Compound & Space group & Case & Functional & Calculated band gap [eV] \\
\hline
ScAl2B3N6 & P31m & - & r²SCAN & 4.07 \\
CoCuIn$_3$(11$\bar{2}$0) surface & No. 156 & film 8.8 angstroms in thickness & LDA & 0.00 \\